Calculations on trigonal FeLaTeO6 (P-31c) with r2SCAN+SOC yield a m_orb(Fe) for M ∥ [0.11 0 1] of 0.015 μB and a m_orb(Fe) for M ∥ [1 0 −0.03] of 0.014 μB.
Calculations on Hf2CoPd (C2/m) with r2SCAN+SOC yield a m_orb(Co) for M ∥ [0.65 0 1] of 0.040 μB.
With r2SCAN+SOC, we obtain for monoclinic GaFe2MnN (C2/m) a m_orb(Mn) for M ∥ [1 0 −0.57] of 0.017 μB, a m_orb(Fe) for M ∥ [1 0 −0.57] of 0.058 μB, a m_orb(Ga) for M ∥ [1 0 −0.57] of -0.004 μB, a μ_orb of Mn (spins ∥ b) of 0.015 μB, a μ_orb of Fe (spins ∥ b) of 0.059 μB and a μ_orb of Ga (spins ∥ b) of 0.002 μB.
With r2SCAN+SOC, we obtain for monoclinic ZrMnSe3 (C2/m) a m_orb(Mn) for M ∥ [−0.89 −0.22 1] of 0.015 μB and a m_orb(Mn) for M ∥ [0.02 1 0.56] of 0.013 μB.
Calculations on monoclinic RuLaSr2O6 (P21/c) with r2SCAN+SOC yield a m_orb(Ru) for M ∥ [1 0 0.63] of -0.018 μB and a m_orb(Ru) for M ∥ [1 0 −0.43] of -0.018 μB.
With r2SCAN+SOC, we obtain for Rh2FeSb (I4/mmm) a m_orb(Rh) for M ∥ c of 0.008 μB, a m_orb(Fe) for M ∥ c of 0.072 μB, a m_orb(Sb) for M ∥ c of 0.002 μB, an orbital magnetic moment of rhodium with spins along the a axis of 0.007 μB, an orbital magnetic moment of iron with spins along the a axis of 0.046 μB and an orbital magnetic moment of antimony with spins along the a axis of 0.001 μB.
With r2SCAN+SOC, we obtain for tetragonal Ir2Rh9Cr (P4/mmm) a m_orb(Cr) for M ∥ c of 0.029 μB and an orbital magnetic moment of chromium with spins along the a axis of 0.025 μB.
Calculations on tetragonal MnLaSi (P4/nmm) with r2SCAN+SOC yield a m_orb(Mn) for M ∥ c of -0.001 μB and an orbital magnetic moment of manganese with spins along the a axis of 0.002 μB.
With r2SCAN+SOC, we obtain for LuRu2 (P63/mmc) a m_orb(Lu) for M ∥ c of -0.003 μB and an orbital magnetic moment of lutetium with spins along the a axis of -0.001 μB.
With r2SCAN+SOC, we obtain for Ba2AlRuO6 (Fm-3m) a m_orb(Ru) for M ∥ c of -0.016 μB and an orbital magnetic moment of ruthenium with spins along the a axis of -0.014 μB.
Calculations on tetragonal Co4NbSc3 (I4/mmm) with r2SCAN+SOC yield a m_orb(Nb) for M ∥ c of 0.001 μB and an orbital magnetic moment of niobium with spins along the a axis of 0.004 μB.
With r2SCAN+SOC, we obtain for tetragonal Pt9Mn2Nb (P4/mmm) a m_orb(Mn) for M ∥ c of 0.024 μB and an orbital magnetic moment of manganese with spins along the a axis of 0.025 μB.
Calculations on La2NiN3 (Immm) with r2SCAN+SOC yield an orbital magnetic moment of nickel with spins along the a axis of 0.013 μB.
Calculations on tetragonal ZnPt6Rh (P4/mmm) with r2SCAN+SOC yield a m_orb(Rh) for M ∥ c of 0.004 μB and an orbital magnetic moment of rhodium with spins along the a axis of 0.041 μB.
Calculations on tetragonal AlZn6Mn (P4/mmm) with r2SCAN+SOC yield a m_orb(Mn) for M ∥ c of 0.010 μB and an orbital magnetic moment of manganese with spins along the a axis of 0.009 μB.
With r2SCAN+SOC, we obtain for ScCo2Ni4 (I4/mmm) a m_orb(Sc) for M ∥ c of -0.008 μB and an orbital magnetic moment of scandium with spins along the a axis of -0.009 μB.
Calculations on tetragonal Zn2Pd6Fe (P42/mnm) with r2SCAN+SOC yield a m_orb(Fe) for M ∥ c of 0.047 μB and an orbital magnetic moment of iron with spins along the a axis of 0.043 μB.
Calculations on tetragonal Co2FeTi (P4/mmm) with r2SCAN+SOC yield a m_orb(Ti) for M ∥ c of -0.016 μB, a m_orb(Fe) for M ∥ c of 0.053 μB, an orbital magnetic moment of titanium with spins along the a axis of -0.013 μB and an orbital magnetic moment of iron with spins along the a axis of 0.059 μB.
Calculations on monoclinic KMnS2O8 (C2/m) with r2SCAN+SOC yield a m_orb(Mn) for M ∥ [1 −0.04 0.33] of -0.025 μB and a m_orb(Mn) for M ∥ [−0.24 0.14 1] of -0.004 μB.
Calculations on alpha-MnAs (P63/mmc) with r2SCAN+SOC yield a m_orb(Mn) for M ∥ c of 0.013 μB, a m_orb(As) for M ∥ c of 0.007 μB, an orbital magnetic moment of manganese with spins along the a axis of 0.022 μB and an orbital magnetic moment of arsenic with spins along the a axis of 0.007 μB.
With r2SCAN+SOC, we obtain for rhombohedral Co3FeTa2 (R-3m) a m_orb(Ta) for M ∥ c of -0.026 μB.
With r2SCAN+SOC, we obtain for orthorhombic Pt12Co5Fe (Cmmm) a μ_orb of Fe (spins ∥ b) of 0.064 μB and a m_orb(Fe) for M ∥ c of 0.058 μB.
With r2SCAN+SOC, we obtain for Ta2Co3Au2 (R-3m) a m_orb(Au) for M ∥ c of 0.014 μB.
With r2SCAN+SOC, we obtain for tetragonal Al2PtNiCo2Mn2 (P-4m2) a m_orb(Mn) for M ∥ c of 0.025 μB, a m_orb(Al) for M ∥ c of -0.003 μB and an orbital magnetic moment of manganese with spins along the a axis of 0.025 μB.
With r2SCAN+SOC, we obtain for tetragonal Ir2MnMg (P4/mmm) an orbital magnetic moment of iridium with spins along the a axis of 0.014 μB.
With r2SCAN+SOC, we obtain for Mn2ZnAl (P4/mmm) a m_orb(Mn) for M ∥ c of 0.011 μB and an orbital magnetic moment of manganese with spins along the a axis of 0.009 μB.
Calculations on tetragonal Mn2Ca2As2N (I4/mmm) with r2SCAN+SOC yield a m_orb(Mn) for M ∥ c of 0.002 μB and an orbital magnetic moment of manganese with spins along the a axis of 0.010 μB.
Calculations on tetragonal Al2Pd5Mn (I4/mmm) with r2SCAN+SOC yield a m_orb(Mn) for M ∥ c of 0.014 μB and an orbital magnetic moment of manganese with spins along the a axis of 0.012 μB.
With r2SCAN+SOC, we obtain for orthorhombic Fe2NbB (Cmcm) an orbital magnetic moment of iron with spins along the a axis of 0.048 μB, an orbital magnetic moment of boron with spins along the a axis of -0.003 μB, a m_orb(Fe) for M ∥ c of 0.047 μB and a m_orb(B) for M ∥ c of -0.001 μB.
With r2SCAN+SOC, we obtain for orthorhombic IrNi2 (Cmcm) a μ_orb of Ir (spins ∥ b) of 0.027 μB and a m_orb(Ir) for M ∥ c of 0.078 μB.
With r2SCAN+SOC, we obtain for orthorhombic BiGdF6 (Amm2) a μ_orb of Gd (spins ∥ b) of 0.013 μB and a m_orb(Gd) for M ∥ c of 0.014 μB.
Calculations on tetragonal NiCoFeMo (I-4m2) with r2SCAN+SOC yield an orbital magnetic moment of nickel with spins along the a axis of 0.015 μB.